First-principles data

gas-phase ion-pair formation e⁻ + GaBr3(py) → GaBr2(py)⁺ + Br⁻ + e⁻, py: pyridine by ωB97M-V//ωB97X-D3(BJ) (remark: not checked against measurements) => Eth (thermochemical, 0 K) 6.49 eV
one palladium atom on free-standing monolayer 1H-MoS2 with one molybdenum vacancy, where it lands, in a periodic sheet of 80 atoms by r2SCAN+rVV10 => HOMO energy relative to the vacuum level on the atom's side -5.49 eV, LUMO energy relative to the vacuum level on the atom's side -4.96 eV
the reaction MoCp2Cl2* + Al* → MoCp2Cl* + AlCl* on Mo(110) by r2SCAN+rVV10//rev-vdW-DF2 (remark: the same calculation in rev-vdW-DF2 missed its lab check; further bonds break past the saddle) => activation barrier with respect to the separately adsorbed reactants 0.20 eV
amorphous indium gallium zinc oxide with an atomic ratio of In:Ga:Zn = 1:3:6, O atom (bonded to 2 Ga and 1 Zn; 2.98 Å from the defect) at an O vacancy (charge 0; the missing O was bonded to 1 In, 2 Ga and 1 Zn; nearest metals Ga at 1.6 Å, Ga at 1.7 Å, Zn at 1.8 Å, In at 2.8 Å and Ga at 3.2 Å) by DFT-r2SCAN (remark: such values missed their lab check; a learned potential made the glass) => nuclear quadrupole coupling constant C_Q of ¹⁷O 4.80 MHz, EFG asymmetry parameter η 0.28
H2O(ads) on a-Al2O3, OH site density 7.2 /nm², coverage 0.90 per nm², intact by r2SCAN+rVV10 (remark: one small patch, and a learned potential made the glass; the surface is metastable, as it has a lower form) => slab deformation energy 0.48 eV, deformation energy of the adsorbate 0.05 eV, interaction energy between the distorted adsorbate and distorted surface -1.49 eV, non-local van der Waals contribution to the adsorption energy -0.18 eV, adsorption-induced change in zero-point energy 0.12 eV, maximum harmonic frequency of the adsorbate 3723 cm⁻¹
the aqueous cleavage of the Si-Si bond of Si(SiH3)F2-SiH3 (a cluster model of silicon) by F⁻ with NH4⁺, 3 further explicit waters, etchant at 1 mol/L, its parts already together, an alternative to the lowest path found, associative path by ωB97M-V/SMD//B3LYP-D4 (remark: this method missed its lab check; rough, as a constrained structure stands in for a saddle) => Gibbs free energy barrier at 25 °C (largest rise from the reactants or any preceding minimum) 63.0 kJ mol⁻¹
pseudomorphic Pt on Rh(110) by r2SCAN+rVV10 => misfit strain εm of the film, referenced to its own fcc (110) (tensile positive) -3.5 %
gaseous AlMe2(NHMe), name: dimethyl(methylamido)aluminium by PBE0-D3(BJ)//ωB97X-D3(BJ) => vertical ionization potential 8.59 eV